Calculations on Hf0.5Zr0.5O2 (polar orthorhombic Pca2₁) doped with Mg on 6.25% of the cation sublattice and charge-balanced by vacancies on 3.12% of O sites ((001) thin film under 0% biaxial strain, one quasirandom Hf15Zr15Mg2O62 supercell) with r²SCAN+rVV10 yield a volume per cation site of 33.43 Å^3, a mean anion polar displacement (fluorite reference) of 0.242 Å and a (σ_xx + σ_yy)/2 with z along the plane normal, tensile positive of 0.1 GPa.
With ωB97X-D3(BJ), we obtain for gaseous V(iPr)Cl3⁻ (triplet, anion of: trichloro(isopropyl)vanadium) a V–C interatomic distance (central atom to ligand) of 2.042 Å, a V–Cl interatomic distance (central atom to ligand) of 2.268 Å, a θ(C–V–Cl) of 106 degrees, a minimum Cl-V-Cl angle of 112 degrees and a ∠(Cl–V–Cl)_max of 113 degrees.
Calculations on vanadium at the Al position in wurtzite aluminium nitride (direction-averaged, defect charge +2, carrier-phonon scattering not included) with HSE06 (partly with r²SCAN force constants) + T-matrix and Boltzmann transport (remark: the same calculation in r2SCAN missed its lab check on dopants that give free carriers; the defect's scattering is probably a little low) yield a phononic thermal conductivity at room temperature with 1 × 10¹⁷ defects per cubic centimeter of 340 W/mK, a k_L (300 K, defect conc. 1e18 cm⁻³) of 337 W/mK, a κ_lat(300 K) at a defect concentration of 1×10¹⁹ cm⁻³ of 315 W/mK, a lattice thermal conductivity (LTC) with 1 × 10^20 defects/cm^3 at room temperature of 212 W/mK and a lattice part of the thermal conductivity at room temperature with 1 × 10²¹ defects per cm³ of 86.8 W/mK.
Calculations on a free-standing 1.17 nm thick (10-10) film of elemental ruthenium (Ru) (P6_3/mmc) (ordered nitrogen adlayer of 8.7 atoms per nm² on top of a slab of 10 atomic layers, each face cut at a plane of ruthenium 0.78 Å above the next plane) with r2SCAN (remark: not checked against measurements; magnetic here, unlike the bulk, perhaps spuriously) yield an energy of adsorption per nitrogen atom from 1/2 N2, negative when bound, neglecting zero-point vibrations of -0.42 eV.
Calculations on WCl6 adsorbed on a bare RuAl(110) slab (adsorbed as the whole molecule, 1.00 per square nanometre) with vdW-DF2 (remark: the same calculation in r2SCAN+rVV10 missed its lab check; at best metastable, as a reacted form is lower in r2SCAN+rVV10) yield a ΔE_ads (negative means binding) of -1.99 eV.
Calculations on Ge on Si's site next to interstitial F in α-quartz SiO2 (P3221) (charge 0, spin 1/2, about C1 symmetry, nucleus: Si with 4 O at 1.61 to 1.62 Å, 4.29 Å from the atom with the most spin) with HSE06 (remark: HSE06, which gave the structure, may spread the hole too far; the isotropic part lacks core polarization) yield a ²⁹Si A-tensor principal component of least magnitude of 0.66 MHz, a ²⁹Si A-tensor principal component of second-largest magnitude of 1.04 MHz and a largest-magnitude principal component of A(²⁹Si) of 1.05 MHz.
Calculations on Be/Si co-substituted wurtzite AlN with cation-site fractions of 12.5% Be and 12.5% Si (0 GPa, one Al36Be6Si6N48 quasirandom supercell, spatially uniform +P to −P switching through P6_3/mmc) with LDA (remark: the same calculation in r2SCAN+rVV10 missed its lab check; real films switch at far lower fields) yield an intrinsic coercive field from the maximum slope of the switching path, forward of 29.9 MV/cm and a homogeneous-switching coercive field from the path's steepest slope, backward of 29.5 MV/cm.
Calculations on Ru(i) diffusion in columbium (Nb) (Im-3m) with r2SCAN yield a Bader atomic charge of ruthenium in the transition-state configuration of -1.43 e, a transition-state ruthenium magnetic moment of 0.0 μ_B, a transition-state relaxation volume of 22.9 Å^3 and a d_min(Ru-Nb) at the TS of 2.31 Å.
With harmonic transition-state theory on r²SCAN+rVV10//rev-vdW-DF2, we obtain for the reaction OH* → H* + O* on Si-terminated MnP-type RhSi(011) (axes b < a < c) (remark: the same calculation in rev-vdW-DF2 missed its lab check on barriers) a log10 of the forward rate coefficient in s⁻¹ at 200 °C of -3.4, a log10 of the forward rate coefficient in s⁻¹ at 300 °C of -0.6, a log10 of the forward rate coefficient in s⁻¹ at 400 °C of 1.4 and a log10(k_rev/s⁻¹) at 300 °C, per site at unit coverages of 9.2.
With r2SCAN, we obtain for a Ga atom (bonded to 4 O; 3.93 Å from the defect) at interstitial H (charge -1; as a hydroxyl; nearest metals Zn at 2.3 Å, Zn at 2.4 Å, Ga at 2.5 Å, In at 2.7 Å and In at 3.0 Å) in amorphous oxide with a metal composition of In:Ga:Zn = 1:2:1 (remark: such values missed their lab check; a learned potential made the glass; metals trap two of the electrons, and in HSE06 such forms are almost never as stable as charge +1) a ⁷¹Ga NMR quadrupolar coupling parameter C_Q of 6.3 MHz and an EFG tensor asymmetry of 0.45.
With PBEsol on HSE06 geometries, we obtain for a Ni interstitial in monoclinic hafnium(IV) oxide (charge -1, spin 1/2, about C1 symmetry, nucleus: O with 1 Ni at 1.99 Å and 3 Hf at 2.12 to 2.16 Å, 1.99 Å from the atom with the most spin) (remark: this charge is never the stable one) an isotropic ¹⁷O HFCC of -0.07 MHz, an electron–nuclear dipolar coupling constant T for ¹⁷O (A∥ = A_iso + 2T) of -0.69 MHz, a ¹⁷O quadrupolar coupling constant C_Q of -2.02 MHz and a spin-up minus spin-down electron count in the atom's Voronoi cell of 0.004 electrons.
Calculations on the reaction SiH4(g) → SiH3* + H* (dissociative adsorption) at the two atoms of one dimer (bare Si and bare Si) on clean (001)-oriented Si0.75Ge0.25 surface with a 2×1 surface unit cell (2.41 nm² supercell) with RPBE//r²SCAN+rVV10 (remark: r2SCAN+rVV10 missed its lab check on barriers; one random arrangement of the alloy) yield an activation energy from the adsorbed state of 0.17 eV, an apparent activation energy (TS relative to the separated reactants) of 0.33 eV, a reverse barrier height E_b,rev of 1.97 eV and an overall kinetic barrier (largest cumulative energy climb between any state and a later one) of 0.33 eV.
With r²SCAN-D4//PBE0-D3(BJ), we obtain for the gas-phase reaction Al(CH3CH(CH2)CH3)2(MeCp) → Al(MeCp) + CH3CH(CH3)CH2CH2CH(CH3)CH3 (remark: not checked against measurements) an enthalpy of reaction at 298 K of 48.7 kJ/mol.
With LDA, we obtain for wurtzite Al0.75Sc0.25N co-doped with Zn on 4.17% of cation sites and O on 4.17% of anion sites (0 GPa, one Al34Sc12Zn2N46O2 quasirandom supercell, spatially uniform +P to −P switching through P6_3/mmc) a spontaneous polarisation along c, taken as half the switched charge of 116.2 μC/cm².
With HSE06, we obtain for a Ni interstitial in wurtzite gallium mononitride (charge +2, spin 1, about C3v symmetry, nucleus: N with 4 Ga at 2.01 to 2.06 Å and 1 Ni at 2.08 Å, 2.08 Å from the atom with the most spin, mean of 3 alike) a ¹⁴N A-tensor eigenvalue of smallest magnitude of 6.95 MHz, a nitrogen-14 hyperfine interaction tensor eigenvalue with the middle absolute value of 7.17 MHz, a largest-magnitude principal component of the nitrogen-14 hyperfine interaction of 12.8 MHz and a core contribution to A_iso(¹⁴N) of -1.33 MHz.
With HSE06, we obtain for Cu on Y's site in cubic Y2O3 (Ia-3) (in its lowest form at each charge) (remark: not checked against measurements) a variation in defect formation energy with Fermi level at the top of the valence band, charge state -2, isotropic volume change of -1.5% of 74 meV, a variation in defect formation energy with Fermi level at the top of the valence band, charge state -2, isotropic volume change of +1.5% of -86 meV, a ΔE_f at -2% biaxial strain in the (001) plane, lowest-energy defect orientation, q = -2, E_F = E_VBM of -28 meV, a ΔE_f at +2% biaxial strain in the (001) plane, lowest-energy defect orientation, q = -2, E_F = E_VBM of -302 meV, a change in defect formation energy at -1% strain under uniaxial stress along [110] for charge state -2, most favorable orientation, Fermi level at the VBM of -23 meV and a change in defect formation energy at +1% strain under uniaxial stress along [110] for charge state -2, most favorable orientation, Fermi level at the VBM of -62 meV.
With r²SCAN+rVV10, we obtain for an unsupported MgO(100) film (NaCl structure, Fm-3m, 8 cation layers) (double-sided adsorption, 4 HF per side per (2×2) cell of 35 Å²) (remark: not checked against measurements; it may have no barrier to the lower form; only metastable) a surface formation energy (mean of both faces, relative to the crystal and free HF at 0 K) of -1.45 J/m², an energy relative to the bulk rock salt (Fm-3m) phase and free HF at 0 K of -198.8 meV per cation, a ΔE per adsorbed HF with respect to the clean film (negative when adsorption is favored) of -1.498 eV and an energy relative to the most stable structure found for this film of 62 meV per cation.
Calculations on the etch reaction TiO2(s) + 4 Hacac(g) → Ti(acac)4(g) + 2 H2O(g) of bulk crystalline TiO2 (P42/mnm) with HSE06-D3(BJ)//r²SCAN+rVV10 (remark: only r2SCAN+rVV10 has a lab check's verdict) yield an overall energy of reaction per atom etched of 1.26 eV.
Calculations on an O atom (bonded to 2 In and 1 Ga; 3.22 Å from the defect) at an O vacancy (charge 0; the missing O was bonded to 1 In, 1 Ga and 2 Zn; nearest metals In at 1.5 Å, Zn at 2.2 Å, Zn at 2.3 Å, Ga at 2.7 Å and Zn at 3.5 Å) in amorphous oxide with a metal composition of In:Ga:Zn = 1:1:2 with HSE06 on r²SCAN geometries (remark: such values missed their lab check; a learned potential made the glass) yield a ¹⁷O quadrupole coupling C_Q (eQV_zz/h) of -4.52 MHz.
With rev-vdW-DF2, we obtain for CH3CNHCH3 on Ni-terminated δ-Ni2Si(100), axes b < a < c (remark: this method missed its lab check) an energy of formation from CH4(g), NH3(g) and H2(g) of 2.20 eV.
With r²SCAN on HSE06 geometries, we obtain for a substitutional Cl impurity in carbon (C) (Fd-3m) (charge +2, spin 1/2, about C3v symmetry, nucleus: C with 4 C at 1.54 to 1.55 Å, 2.54 Å from the atom with the most spin, mean of 6 alike) a spin-up minus spin-down electron count in the atom's Voronoi cell of 0.007 electrons.
With PBE0-D3(BJ), we obtain for the gas-phase reaction ScCp3 + HF → ScCp2F + CpH (remark: not checked against measurements; the reactants first form a complex; the barrier from the reactants' complex may be much higher) a single-step enthalpy barrier at 298 K from separated reactants of -59.2 kJ/mol and an entropic term ΔS‡ of the one-step barrier at 298 K and 1 bar, measured from separated reactants of -135 J/(mol K).
With r²SCAN-D4//ωB97X-D3(BJ), we obtain for the P⁺ + S + 2e⁻ channel of gas-phase PS electron ionization (remark: not checked against measurements) an E_th (thermochemical, 0 K) of 15.17 eV.
With CCSD(T)//ωB97X-D3(BJ), we obtain for the gas-phase electron–GeOCl collision process yielding the GeO⁺ fragment ion, a neutral Cl atom and 2 free electrons (remark: not checked against measurements) an E_th (thermochemical, 0 K) of 12.31 eV.